First-principles data

optB88-vdW predicts that Ba2SrZn (space group P4/mmm, #123) (remark: doubtful: it includes the strain energy of another functional's geometry) has a heat of formation of -0.03 eV/atom.
MS-B86bl predicts that beta-Al2TiO5 (space group Cmcm) (remark: doubtful: it includes the strain energy of another functional's geometry) has a heat of formation of -2.94 eV/atom. When it is measured, the formation enthalpy is -3.3776 eV/atom (rhomb, 298 K).
DFT-PBEsol gives SrLa2S2H4 (space group I4/mmm, #139) a heat of formation of -1.28 eV/atom.
DFT-PBEsol gives MoIr (space group P4/mmm, #123) a heat of formation of -0.30 eV/atom.
DFT-r2SCAN gives MgPd2Ga (space group P4/mmm, #123) (remark: doubtful: it relaxed to a cell whose proportions differ from the given one's by over 8%) a heat of formation of -0.71 eV/atom.
PET-OMAD-S (machine-learned potential) predicts that Rh2InSn (space group P4/mmm, #123) has a heat of formation of -0.42 eV/atom.
optB86b-vdW predicts that HfZn2 (space group P-3m1) has a heat of formation of -0.14 eV/atom.
DFT-HSE06 predicts that Pb2FeNbO6 (space group Fm-3m) (remark: not the ground state) has a heat of formation of -1.81 eV/atom.